Task: estimate the DFT (PBEsol) result for Hf2Ti4CN5 (P3m1).
Answer: average volume per atom 10.1 Å³ per atom

Q: What does hybrid DFT (HSE06) give for MgZnPt2O6 (R3)?
A: The calculated smallest direct gap is 2.620 eV.

Task: estimate the GAM result for ScRuCoIn (F-43m).
Answer: bulk modulus B 129 GPa

Q: What does DFT (r2SCAN) give for ordered Nb0.5Ta0.5C (P4mm)?
A: The enthalpy of formation is -0.72 eV/atom.

Task: estimate the DD-r²SCANH result for LiBiS2 (R-3m) (-0.75% biaxial strain in the (0001) plane).
Answer: calculated energy band gap 2.26 eV

Task: estimate the DFT (LDA) result for ordered SiS0.5Te1.5 (Cm) (remark: doubtful: the gap is so narrow that the bands may be inverted).
Answer: hole effective mass (harmonic mean over directions) 0.900 mₑ

Task: estimate the DFT (r2SCAN) result for Ca2Zn4SiGe3 (Amm2).
Answer: enthalpy of formation -0.36 eV/atom

Q: What does DFT (r2SCAN) give for Cu9Sn2Rh (Immm)?
A: The density of electronic states g(E) within roughly 0.4 eV on either side of the Fermi level is 0.412 states/eV per atom, the highest Gamma-point phonon wavenumber of the calculated cell is 223.5 1/cm and the ΔH_mix relative to Cu3Sn (I4/mmm) and Cu3Rh (I4/mmm) is -11.94 meV/atom.

Q: What does HSE12 give for HfVGe (P4/nmm)?
A: The average volume per atom is 16.3 Å³ per atom.

Task: estimate the MACE-MPA-0 (machine-learned potential) result for K6Zn3O (C2/m) (on the lattice of K6Hg3O) (remark: without LO-TO splitting).
Answer: ω_max(Γ) 245 1/cm

Task: estimate the DFT (PBEsol) result for Zn2PBr (P-4m2).
Answer: average volume per atom 22.8 Å³ per atom

Task: estimate the DFT (PBEsol) result for NaY2AgSe4 (P2/m) (at 1 GPa) (remark: without LO-TO splitting).
Answer: ω_max(Γ) 220 1/cm